DFT results

LAK on r2SCAN geometries gives an O atom (bonded to 1 In and 2 Ga at 1.85 to 2.34 Å) in non-crystalline In–Ga–Zn oxide with [In]:[Ga]:[Zn] = 1:3:2 (pristine structure from quench run 6) (remark: such values missed their lab check; a learned potential made the glass) a ¹⁷O quadrupole coupling constant (C_Q) of 4.78 MHz.

LAK on r2SCAN geometries gives an O atom (bonded to 3 Ga; 2.24 Å from the defect) at an O vacancy holding one H (charge +1; as H on metal; the missing O was bonded to 1 In and 2 Ga; nearest metals Ga at 1.6 Å, In at 2.5 Å, Ga at 2.8 Å, Ga at 2.8 Å and In at 3.2 Å) in amorphous In-Ga-Zn oxide (In:Ga:Zn = 2:3:1) (remark: such values missed their lab check; a learned potential made the glass; includes a lasting rearrangement of the glass) a ¹⁷O quadrupole coupling constant (C_Q) of 4.89 MHz.

r²SCAN gives an O atom (bonded to 1 Ga and 2 Zn; 2.98 Å from the defect) (the lower in coupling of 2 such) at an O vacancy with one H 4.0 Å away (charge -1; as H on metal; the missing O was bonded to 1 Ga and 2 Zn; the metals nearest to the vacant site are Zn at 1.4 Å, Zn at 1.7 Å, Ga at 2.1 Å, Ga at 3.1 Å and Zn at 3.2 Å) in amorphous gallium-zinc oxide (1:2 Ga:Zn) (remark: such values missed their lab check; a learned potential made the glass; metals trap two of the electrons, and in HSE06 such forms are almost never as stable as charge +1) a ¹⁷O quadrupole coupling constant (C_Q) of -3.66 MHz and a η_Q of 0.88.

LAK on r2SCAN geometries gives an O atom (bonded to 1 In and 3 Zn at 1.94 to 2.18 Å) in amorphous indium-zinc oxide (1:5 In:Zn) (pristine structure from quench run 5) (remark: such values missed their lab check; a learned potential made the glass) a ¹⁷O quadrupole coupling constant (C_Q) of 1.61 MHz.

LAK on r2SCAN geometries predicts that an O atom (bonded to 3 In and 1 Ga; 2.46 Å from the defect) at an O vacancy (charge 0; the missing O was bonded to 3 In and 1 Ga; nearest metals Ga at 1.6 Å, In at 2.1 Å, In at 2.3 Å, In at 2.6 Å and In at 3.2 Å) in amorphous indium-gallium oxide (1:1 In:Ga) (remark: such values missed their lab check; a learned potential made the glass) has a ¹⁷O quadrupole coupling constant (C_Q) of 3.81 MHz.

LAK on r2SCAN geometries predicts that an O atom (bonded to 2 Ga and 1 Zn; 3.70 Å from the defect) at an O vacancy holding two H (charge +2; as one H on metal and a hydroxyl; the missing O was bonded to 3 Ga; nearest metals Ga at 1.6 Å, Ga at 2.6 Å, Ga at 3.0 Å, Ga at 3.3 Å and Ga at 3.3 Å) in amorphous Ga-Zn oxide (Ga:Zn = 5:1) (remark: such values missed their lab check; a learned potential made the glass) has a ¹⁷O quadrupole coupling constant (C_Q) of 4.73 MHz.

r2SCAN with semicore states gives an O atom (bonded to 3 Ga at 1.85 Å) in am-Ga2O3 (pristine structure from quench run 6) (remark: such values missed their lab check; a learned potential made the glass) a ¹⁷O quadrupole coupling constant (C_Q) of 5.63 MHz.

LAK on r2SCAN geometries gives an O atom (bonded to 4 In; 3.46 Å from the defect) at interstitial H (charge -1; as a hydroxyl; nearest metals In at 2.4 Å, Ga at 2.4 Å, In at 2.6 Å, In at 2.6 Å and In at 3.1 Å) in amorphous indium-gallium oxide (2:1 In:Ga) (remark: such values missed their lab check; a learned potential made the glass; metals trap two of the electrons, and in HSE06 such forms are almost never as stable as charge +1; includes a lasting rearrangement of the glass) a ¹⁷O quadrupole coupling constant (C_Q) of 2.85 MHz.

LAK on r2SCAN geometries predicts that an O atom (bonded to 1 In, 1 Ga and 1 Zn at 1.83 to 2.15 Å) (the higher in coupling of 2 such) in non-crystalline In–Ga–Zn oxide with [In]:[Ga]:[Zn] = 3:2:1 (pristine structure from quench run 7) (remark: such values missed their lab check; a learned potential made the glass) has a ¹⁷O quadrupole coupling constant (C_Q) of 5.46 MHz.

LAK on r2SCAN geometries gives an O atom (bonded to 1 Ga and 3 Zn; 3.04 Å from the defect) at an O vacancy (charge 0; the missing O was bonded to 1 Ga and 2 Zn; nearest metals Ga at 1.5 Å, Zn at 1.6 Å, Zn at 1.7 Å, Zn at 3.5 Å and Zn at 3.6 Å) in amorphous gallium-zinc oxide (1:1 Ga:Zn) (remark: such values missed their lab check; a learned potential made the glass) a ¹⁷O quadrupole coupling constant (C_Q) of -2.47 MHz.

LAK on r2SCAN geometries predicts that an O atom (bonded to 1 In and 2 Ga at 1.84 to 2.14 Å) in amorphous In-Ga-Zn oxide (In:Ga:Zn = 1:4:1) (defect-free, quenched sample 8) (remark: such values missed their lab check; a learned potential made the glass) has a ¹⁷O quadrupole coupling constant (C_Q) of 4.88 MHz.

HSE06 on r2SCAN geometries gives an O atom (bonded to 3 In and 1 Zn; 2.63 Å from the defect) at an O vacancy holding two H (charge +2; as one H on metal and a hydroxyl; the missing O was bonded to 3 In and 1 Zn; nearest metals In at 2.1 Å, In at 2.2 Å, Zn at 2.7 Å, In at 2.7 Å and Zn at 2.9 Å) in non-crystalline In–Ga–Zn oxide with [In]:[Ga]:[Zn] = 3:1:1 (remark: such values missed their lab check; a learned potential made the glass) a ¹⁷O quadrupole coupling constant (C_Q) of 1.03 MHz.

r²SCAN predicts that an O atom (bonded to 4 Zn; 3.08 Å from the defect) at an O vacancy (charge 0; the missing O was bonded to 2 Ga and 1 Zn; nearest metals Ga at 1.5 Å, Ga at 1.7 Å, Zn at 2.0 Å, Zn at 3.5 Å and Ga at 3.6 Å) in non-crystalline In–Ga–Zn oxide with [In]:[Ga]:[Zn] = 1:1:2 (remark: such values missed their lab check; a learned potential made the glass) has a ¹⁷O quadrupole coupling constant (C_Q) of 2.03 MHz and a η_Q of 0.57.

HSE06 on r2SCAN geometries gives an O atom (bonded to 2 In and 1 Zn; to 3 In and 1 Zn without the defect; 1.77 Å from the defect) at interstitial H (charge +1; as a hydroxyl; nearest metals Zn at 2.4 Å, In at 2.6 Å, In at 2.7 Å, In at 2.7 Å and Zn at 3.0 Å) in amorphous In-Zn oxide (In:Zn = 2:1) (remark: such values missed their lab check; a learned potential made the glass; includes a lasting rearrangement of the glass) a ¹⁷O quadrupole coupling constant (C_Q) of 4.41 MHz.

LAK on r2SCAN geometries predicts that an O atom (bonded to 3 In and 1 Ga at 2.13 to 2.29 Å) in non-crystalline In–Ga–Zn oxide with [In]:[Ga]:[Zn] = 5:1:3 (pristine structure from quench run 6) (remark: such values missed their lab check; a learned potential made the glass) has a ¹⁷O quadrupole coupling constant (C_Q) of 2.86 MHz.

LAK on r2SCAN geometries predicts that an O atom (bonded to 4 In and 1 Zn; 2.88 Å from the defect) at an O vacancy with one H 2.3 Å away (charge -1; as H on metal; the missing O was bonded to 2 In and 1 Ga; the metals nearest to the vacant site are Ga at 1.4 Å, In at 1.8 Å, In at 2.2 Å, Ga at 3.3 Å and Zn at 3.5 Å) in a-InGaZnO4 cooled at a rate of 3 × 10¹² K/s (remark: such values missed their lab check; a learned potential made the glass; metals trap two of the electrons, and in HSE06 such forms are almost never as stable as charge +1) has a ¹⁷O quadrupole coupling constant (C_Q) of 2.39 MHz.